Computed values

Calculations on Co2GaGe in Fm-3m with HSEsol yield a c44 of 53.31 GPa, a maximum site-projected spin moment of 1.029 μB, a Poisson's ratio (Hill) of 0.345, a longitudinal sound velocity vl (polycrystalline) of 5.242 km/s, a S-wave velocity of the polycrystalline material of 2.549 km/s and a Debye temperature (elastic) of 378.2 K.
With PET-OMat-S (machine-learned potential), we obtain for the mercury gallium bismuth telluride HgGa4Bi4Te in R3m, No. 160 a c44 of 15.47 GPa, a Poisson's ratio (Hill) of 0.286, a longitudinal sound velocity vl (polycrystalline) of 2.895 km/s, a S-wave velocity of the polycrystalline material of 1.584 km/s and a Debye temperature (elastic) of 161.5 K.
Calculations on Zn2Al2Se5 in P-3m1 with SevenNet-l3i5+D3(BJ) (machine-learned potential) yield a c44 of 11.74 GPa and a Poisson's ratio (Hill) of 0.299.
With SevenNet-l3i5 (machine-learned potential), we obtain for the potassium magnesium cadmium arsenide KMg2Cd2As3 in R-3m, No. 166 a c44 of 13.56 GPa, a Poisson's ratio (Hill) of 0.282, a longitudinal sound velocity vl (polycrystalline) of 3.646 km/s, a S-wave velocity of the polycrystalline material of 2.010 km/s and a Debye temperature (elastic) of 223.4 K.
With GFN1-xTB (tight binding), we obtain for B2Ga2Al3P7 in R3m, No. 160 a c44 of 38.81 GPa, a Poisson's ratio (Hill) of 0.301, a theoretical Vickers hardness (Hv, empirical model) of 6.047 GPa, a longitudinal sound velocity vl (polycrystalline) of 7.021 km/s, a S-wave velocity of the polycrystalline material of 3.748 km/s and a Debye temperature (elastic) of 466.4 K.
With GFN1-xTB (tight binding), we obtain for the indium gallium phosphide InGa4P5 in I-4m2, No. 119 a c44 of 46.91 GPa, a Poisson's ratio (Hill) of 0.279, a theoretical Vickers hardness (Hv, empirical model) of 5.593 GPa, a longitudinal sound velocity vl (polycrystalline) of 5.525 km/s, a S-wave velocity of the polycrystalline material of 3.057 km/s and a Debye temperature (elastic) of 356.6 K.
Calculations on Hf2NbSn in P4/mmm with PET-OMat-S (machine-learned potential) yield a c44 of 66.47 GPa, a Poisson's ratio (Hill) of 0.327, a longitudinal sound velocity vl (polycrystalline) of 4.036 km/s, a S-wave velocity of the polycrystalline material of 2.047 km/s and a Debye temperature (elastic) of 247.7 K.
With PET-OMAD-S (machine-learned potential), we obtain for Hg5S4Te in I-4m2, No. 119 a c44 of 18.93 GPa, a Poisson's ratio (Hill) of 0.385, a longitudinal sound velocity vl (polycrystalline) of 3.025 km/s, a S-wave velocity of the polycrystalline material of 1.307 km/s and a Debye temperature (elastic) of 146.5 K.
Calculations on WHfZrO6 in P312 with PET-OMat-S (machine-learned potential) yield a c44 of 52.85 GPa, a Poisson's ratio (Hill) of 0.385, a longitudinal sound velocity vl (polycrystalline) of 5.601 km/s, a S-wave velocity of the polycrystalline material of 2.420 km/s and a Debye temperature (elastic) of 351.0 K.
Calculations on La2CaSbN in P4/mmm, No. 123 with PET-MAD-S 1.6 (machine-learned potential) yield a c44 of 49.74 GPa, a Poisson's ratio (Hill) of 0.268, a longitudinal sound velocity vl (polycrystalline) of 4.315 km/s, a S-wave velocity of the polycrystalline material of 2.428 km/s and a Debye temperature (elastic) of 275.4 K.
With Stillinger-Weber (force field), we obtain for Cd4ZnS3Te2 in R3m a c44 of 25.94 GPa, a Poisson's ratio (Hill) of 0.299, a longitudinal sound velocity vl (polycrystalline) of 4.285 km/s, a S-wave velocity of the polycrystalline material of 2.295 km/s and a Debye temperature (elastic) of 254.9 K.
Calculations on Mg3NBi in Pm-3m, No. 221 with r2SCAN meta-GGA yield a c44 of 74.56 GPa, a Poisson's ratio (Hill) of 0.195, a longitudinal sound velocity vl (polycrystalline) of 5.342 km/s, a S-wave velocity of the polycrystalline material of 3.288 km/s and a Debye temperature (elastic) of 421.0 K.
Calculations on NbCaNO2 in P4mm, No. 99 with MACE-MPA-0 (machine-learned potential) yield a c44 of 48.72 GPa, a Poisson's ratio (Hill) of 0.304, a longitudinal sound velocity vl (polycrystalline) of 6.160 km/s, a S-wave velocity of the polycrystalline material of 3.271 km/s and a Debye temperature (elastic) of 453.0 K.
With PET-OMAD-S (machine-learned potential), we obtain for Ba2NI in R-3m a c44 of 24.26 GPa, a Poisson's ratio (Hill) of 0.275, a longitudinal sound velocity vl (polycrystalline) of 3.347 km/s, a S-wave velocity of the polycrystalline material of 1.864 km/s and a Debye temperature (elastic) of 197.3 K.
Calculations on the potassium rhodium telluride KRhTe2 in R-3m, No. 166 with PET-OMat-S (machine-learned potential) yield a c44 of 15.83 GPa, a Poisson's ratio (Hill) of 0.296, a longitudinal sound velocity vl (polycrystalline) of 3.388 km/s, a S-wave velocity of the polycrystalline material of 1.825 km/s and a Debye temperature (elastic) of 197.8 K.
With rVV10, we obtain for SnGeBi2S5 in R3m a c44 of 13.11 GPa and a Poisson's ratio (Hill) of 0.323.
With PET-OMat-S+D3(BJ) (machine-learned potential), we obtain for InGa5Sb6 in P3m1 a c44 of 21.76 GPa, a Poisson's ratio (Hill) of 0.280, a theoretical Vickers hardness (Hv, empirical model) of 3.759 GPa, a longitudinal sound velocity vl (polycrystalline) of 3.839 km/s, a S-wave velocity of the polycrystalline material of 2.121 km/s and a Debye temperature (elastic) of 226.8 K.
Calculations on HfNb3C2N2 in P3m1 with MACE-MPA-0 (machine-learned potential) yield a c44 of 97.81 GPa, a Poisson's ratio (Hill) of 0.304, a longitudinal sound velocity vl (polycrystalline) of 6.633 km/s, a S-wave velocity of the polycrystalline material of 3.521 km/s and a Debye temperature (elastic) of 518.0 K.
Calculations on intermetallic ZnPtSn in F-43m, No. 216 with DFT-LDA yield a c44 of 29.08 GPa, a Poisson's ratio (Hill) of 0.414, a longitudinal sound velocity vl (polycrystalline) of 3.846 km/s, a S-wave velocity of the polycrystalline material of 1.472 km/s and a Debye temperature (elastic) of 186.6 K.
Calculations on intermetallic AgNi2In in P63/mmc, No. 194 with DFT (PBEsol) yield a c44 of 27.85 GPa, a Poisson's ratio (Hill) of 0.389, a longitudinal sound velocity vl (polycrystalline) of 4.385 km/s, a S-wave velocity of the polycrystalline material of 1.869 km/s and a Debye temperature (elastic) of 256.0 K.
Calculations on Ru2GeAl in P4/mmm, No. 123 with PET-OMat-S (machine-learned potential) yield a c44 of 56.16 GPa, a Poisson's ratio (Hill) of 0.327, a longitudinal sound velocity vl (polycrystalline) of 5.796 km/s, a S-wave velocity of the polycrystalline material of 2.938 km/s and a Debye temperature (elastic) of 409.9 K.
With PET-MAD-S 1.6 (machine-learned potential), we obtain for Cd4S2SeTe in R3m, No. 160 a c44 of 14.06 GPa, a Poisson's ratio (Hill) of 0.355, a longitudinal sound velocity vl (polycrystalline) of 3.659 km/s, a S-wave velocity of the polycrystalline material of 1.733 km/s and a Debye temperature (elastic) of 190.2 K.
Calculations on intermetallic Ni7Al in I4/mmm, No. 139 with PET-OMat-S (machine-learned potential) yield a c44 of 130.2 GPa, a Poisson's ratio (Hill) of 0.303, a longitudinal sound velocity vl (polycrystalline) of 6.183 km/s, a S-wave velocity of the polycrystalline material of 3.287 km/s and a Debye temperature (elastic) of 491.9 K.
Calculations on Cd6SSe2Te3 in P3m1, No. 156 with Stillinger-Weber (force field) yield a c44 of 23.27 GPa, a Poisson's ratio (Hill) of 0.279, a longitudinal sound velocity vl (polycrystalline) of 3.769 km/s, a S-wave velocity of the polycrystalline material of 2.087 km/s and a Debye temperature (elastic) of 222.3 K.
Calculations on Si5GeSn4 in I-4m2 with PET-OMat-S (machine-learned potential) yield a c44 of 46.61 GPa, a Poisson's ratio (Hill) of 0.225, a theoretical Vickers hardness (Hv, empirical model) of 5.603 GPa, a longitudinal sound velocity vl (polycrystalline) of 4.942 km/s, a S-wave velocity of the polycrystalline material of 2.945 km/s and a Debye temperature (elastic) of 324.8 K.
Calculations on GaV4C2As in P-6m2, No. 187 with PET-OMAD-S (machine-learned potential) yield a c44 of 149.7 GPa, a Poisson's ratio (Hill) of 0.246, a longitudinal sound velocity vl (polycrystalline) of 7.028 km/s, a S-wave velocity of the polycrystalline material of 4.081 km/s and a Debye temperature (elastic) of 595.8 K.
With PET-MAD-S 1.6 (machine-learned potential), we obtain for intermetallic La4Sc in I4/m, No. 87 (remark: doubtful: it relaxed to a cell whose proportions differ from the given one's by over 8%) a c44 of 15.76 GPa, a Poisson's ratio (Hill) of 0.362, a longitudinal sound velocity vl (polycrystalline) of 2.853 km/s, a S-wave velocity of the polycrystalline material of 1.325 km/s and a Debye temperature (elastic) of 137.7 K.
With PET-MAD-S 1.6 (machine-learned potential), we obtain for ScRhPt2 in P4/mmm a c44 of 117.7 GPa, a Poisson's ratio (Hill) of 0.287, a longitudinal sound velocity vl (polycrystalline) of 4.586 km/s, a S-wave velocity of the polycrystalline material of 2.506 km/s and a Debye temperature (elastic) of 334.1 K.
Calculations on the yttrium silver antimonide YAg5Sb in P4/mmm, No. 123 with SevenNet-0 (machine-learned potential) (remark: doubtful: it relaxed to a cell whose proportions differ from the given one's by over 8%) yield a c44 of 15.49 GPa and a Poisson's ratio (Hill) of 0.416.
Calculations on NaZnSb in P-6m2 with DFT (PBEsol) yield a c44 of 1.42 GPa and a Poisson's ratio (Hill) of 0.330.
With MACE-MPA-0 (machine-learned potential), we obtain for Zn2CdSTe2 in I-4m2, No. 119 a c44 of 22.68 GPa, a Poisson's ratio (Hill) of 0.328, a longitudinal sound velocity vl (polycrystalline) of 3.639 km/s, a S-wave velocity of the polycrystalline material of 1.840 km/s and a Debye temperature (elastic) of 200.9 K.
Calculations on Y3RuNi2 in P4/mmm with MACE-MPA-0 (machine-learned potential) yield a c44 of 31.96 GPa, a Poisson's ratio (Hill) of 0.312, a longitudinal sound velocity vl (polycrystalline) of 4.484 km/s, a S-wave velocity of the polycrystalline material of 2.345 km/s and a Debye temperature (elastic) of 289.0 K.